Simulation summary

DFT (PBEsol) run on CaF2-type CoSi2, Sn_Co (remark: not checked against measurements) finished: relaxation volume = 19.8 Å³, slope of the defect formation energy versus biaxial strain in the (001) plane (tensile positive) = -187 meV/%, dE_f/dε (uniaxial stress ∥ [100], tensile ε > 0) = -58 meV/%
r²SCAN+rVV10 run on InSb, Cu_i finished: QTAIM charge of the Cu atom with the defect in the +1 charge state = 0.08 e
r²SCAN+rVV10 run on adsorbed Mo cluster of 6 atoms on fluorinated alpha-Al2O3 (0001) having 15.3 F/nm² in bridging positions, lowest-lying isomer found, unreacted with the support (remark: this method missed its lab check) finished: E_b = [n E_adatom/slab − E_cluster/slab − (n − 1) E_slab]/n = 2.51 eV, energy per metal atom referenced to the bulk phase of the metal = 3.33 eV, E_b/n relative to isolated gas-phase atoms (positive = bound) = 2.66 eV, E_frag (4 + 2 atoms, fragments adsorbed) = 5.07 eV, E_frag (3 + 3 atoms, fragments adsorbed) = 6.87 eV
DFT (PBEsol) run on scandium-doped wurtzite AlN (25% of cation sites), Al36Sc12N48 SQS (one configuration), (0001) film strained biaxially by +3%, homogeneous +P to -P or reverse switching through the layered hexagonal structure (remark: the same calculation in r2SCAN+rVV10 missed its lab check; real films switch at far lower fields) finished: intrinsic E_c from the steepest slope of the path (forward) = 9.7 MV/cm, intrinsic coercive field for backward switching, from the steepest slope of the energy path = 9.3 MV/cm
r²SCAN+rVV10 run on polar orthorhombic (Pca21) ZrO2 with Sc on 6.25% of the cation sites and compensating vacancies on 1.56% of the O sites, (111) film at -1% biaxial strain, one quasi-random Zr30Sc2O63 cell, uniform polarization reversal with the polar and spacer layers swapping roles (remark: not checked against measurements) finished: polarisation switching barrier = 38.7 meV per formula unit, energy of the switched state relative to the initial state, with the dopant sites unchanged = 15.3 meV per formula unit, ½ΔP on switching, c-axis component = 52.3 μC/cm2, out-of-plane P_s = 30.8 μC/cm2
r2SCAN meta-GGA run on ZrB2 (P6/mmm, #191), AlB2-type, (10-10)[-12-10] shear, other stress components relaxed (remark: this method missed its lab check) finished: ideal shear strength (first maximum of the true stress) = 36.0 GPa, ideal-strength-to-shear-modulus ratio = 0.138
HSE06 on r²SCAN geometries run on InGaZnO4 (amorphous), In atom (neighbours O at 2.03, 2.10, 2.12, 2.17 and 2.24 Å; nearest metal Ga at 2.96 Å; 4.79 Å from the defect) at an O vacancy (charge +1; the missing O was bonded to 1 In, 1 Ga and 2 Zn; nearest metals Ga at 1.8 Å, Zn at 2.1 Å, Zn at 2.1 Å, In at 2.7 Å and In at 3.2 Å) (remark: not checked against measurements; a learned potential made the glass; this method's Ga and In couplings were 30 to 70% too small in two measured radicals; the isotropic part lacks core polarization; this form is never the stable one in HSE06) finished: a_iso(¹¹⁵In) = 48.2 MHz, smallest-magnitude eigenvalue of the In-115 hyperfine matrix = 46.6 MHz, principal hyperfine parameter A_ii of ¹¹⁵In (second largest in magnitude) = 46.7 MHz, strongest principal hyperfine coupling to the indium-115 nucleus = 51.3 MHz
PBE0-D3(BJ)//ωB97X-D3(BJ) run on gaseous GeFBr, name: bromofluorogermylene (remark: not checked against measurements) finished: adiabatic ionization potential = 10.27 eV, vertical first electron affinity = 1.05 eV, adiabatic electron affinity (AEA) = 1.29 eV, vertical detachment energy (VDE) of the anion = 1.48 eV
transition-state theory on CCSD(T)//PBE0-D3(BJ) with Lindemann falloff run on gas-phase reaction Al(CH3CH(CH2)CH3)2(EtCp) → AlH(CH3CH(CH2)CH3)(EtCp) + CH3C(CH2)CH3 (remark: the same calculation in ωB97M-V missed its lab check on main-group rates) finished: common logarithm of the gas-phase rate coefficient in s⁻¹ at 300 °C, N2 pressure 100 Pa = 0.0
r²SCAN-D4//ωB97X-D3(BJ) run on gaseous SiH2(NMe3), name: dihydrido(trimethylamine)silicon (remark: not checked against measurements) finished: ionisation energy (vertical) = 7.01 eV, adiabatic ionization potential = 6.40 eV
transition-state theory on HSE06-D3(BJ)//r²SCAN+rVV10 run on (101) surface of α-cristobalite SiO2 with a single-silanol density of 4.9 nm⁻², etch step (*O)3Si(CF3) + HCl(g) → (*O)2SiCl(CF3) + *OH (HCl breaking the Si-O back bond), lateral cell size: 1.63 nm² (remark: r2SCAN+rVV10 missed its lab check on barriers) finished: log base 10 of the number of barrier crossings per second per open site from the gas at 25 °C and 1 Torr = -20.1, log base 10 of the number of barrier crossings per second per open site from the gas at 250 °C and 1 Torr = -10.6, log base 10 of the number of barrier crossings per second per open site from the gas at 600 °C and 1 Torr = -5.5, log10 of the elementary-step rate constant in s⁻¹ from the adsorbed state at T = 25 °C = -16.6, log10 of the elementary-step rate constant in s⁻¹ from the adsorbed state at T = 250 °C = -4.5, log10 of the elementary-step rate constant in s⁻¹ from the adsorbed state at T = 600 °C = 1.9
r²SCAN+rVV10 run on Y substituting for Hf at the 180° domain wall on (010) in ferroelectric orthorhombic (Pca2_1) HfO2, with the tetragonal pattern kept and the polar layers in register, at -1% biaxial strain across the polar axis, charge -1, defect at (0, 0, 0) of the non-polar parent's cell, one defect per 53 Å² of wall, wall moving with oxygen staying in its cation tetrahedron (remark: not checked against measurements) finished: domain-wall motion barrier without the defect, for the same wall area = 0.213 eV
HSE06 hybrid DFT run on rutile SnO2 (P42/mnm, #136), N_O, charge +2, spin 1/2, about C1 symmetry, nucleus: Sn with 6 O at 2.01 to 2.20 Å, 2.93 Å from the atom with the most spin (remark: this charge is never the stable one; the isotropic part lacks core polarization) finished: smallest-magnitude principal value of the ¹¹⁹Sn hyperfine tensor = -173 MHz, intermediate-magnitude principal component of the tin-119 hyperfine interaction = -174 MHz, largest-magnitude ¹¹⁹Sn A-tensor principal component = -227 MHz
r²SCAN+rVV10 run on silicon (100) surface (2×1) whose dimers each carry one hydrogen atom and one NH2 group, with all the groups on the same side of the row, Si atom (in ClH2Si; bonded to 2 H and Cl, and to N of the surface) of reacted SiH2Cl2 (split into ClH4NSi (with NH2 from the slab, with no bond to the surface) and Cl (on Si)), surface coverage 0.85 nm⁻² (remark: other products may be lower) finished: bond distance R(Si–H) = 1.48 Å, bond distance R(Si–Cl) = 2.09 Å, Si–N(surf) bond length = 1.69 Å, height above the topmost non-hydrogen atom of the adsorbate-free surface = 2.6 Å
LAK + Boltzmann transport run on Al/Nb-terminated A15 Nb3Al(100) with a flat, clean surface, primitive surface cell (remark: the same calculation in r2SCAN missed its lab check on pure metals) finished: fraction of drift momentum lost in surface scattering, 1 - p (0 if specular) = 0.420, Δρ·d per surface, thick-film limit, averaged over current directions = 4.70 μΩ cm nm, single-surface contribution to Δρ·d in a thick film with current along the better-conducting of two orthogonal in-plane axes = 4.68 μΩ cm nm, product of film thickness and surface-induced resistivity increase per surface (thick film, current along the more resistive of two orthogonal in-plane directions) = 4.72 μΩ cm nm, non-specularity 1 − p of electron scattering, unrelaxed geometry (0 if specular) = 0.435, resistivity increase due to surface scattering times film thickness, per surface, for thick films with specularity set to zero = 11.17 μΩ cm nm
ωB97M-V//ωB97X-D3(BJ) run on gas-phase dissociative electron attachment e⁻ + Nb(NtBu)(OH)2 → Nb(NtBu)(OH)⁻ + OH (remark: not checked against measurements; a ground state's spin is unsure) finished: thermochemical onset at 0 K = 4.51 eV